First-principles data

According to r2SCAN meta-GGA, a Hf(C) center in 4H-SiC (space group P6_3mc, #186) (4H, neutral Hf_C(h), relaxed off-center, Hf_i–V_C-like) has an on-site force constant of Hf (softest direction) of 15.0 eV/Å², an on-site force constant of Hf (intermediate direction) of 37.8 eV/Å² and an on-site force constant of Hf (stiffest direction) of 37.8 eV/Å².
According to r2SCAN meta-GGA, a Hf(Ga) center in wurtzite GaN (q = +1) has an on-site force constant of Hf (softest direction) of 27.2 eV/Å², an on-site force constant of Hf (intermediate direction) of 31.7 eV/Å² and an on-site force constant of Hf (stiffest direction) of 31.7 eV/Å².
At the DFT (PBEsol) level, a Hf(Ge) center in zinc-blende GeSi (ordered configuration, neutral defect, Hf displaced from the lattice site on relaxation) (remark: from a small supercell, whose images affect the defect strongly) shows an on-site force constant of Hf (softest direction) of 6.0 eV/Å², an on-site force constant of Hf (intermediate direction) of 15.7 eV/Å² and an on-site force constant of Hf (stiffest direction) of 15.7 eV/Å².
According to DFT (PBEsol), Hf on Al's site in wurtzite AlN (space group P63mc) (charge +1) has an on-site force constant of Hf (softest direction) of 26.8 eV/Å², an on-site force constant of Hf (intermediate direction) of 34.2 eV/Å² and an on-site force constant of Hf (stiffest direction) of 34.2 eV/Å².
At the HSE06 hybrid DFT level, a Hf(Ga) center in alpha-Ga2O3 (q = +1) shows an on-site force constant of Hf (softest direction) of 25.1 eV/Å², an on-site force constant of Hf (intermediate direction) of 29.5 eV/Å² and an on-site force constant of Hf (stiffest direction) of 29.5 eV/Å².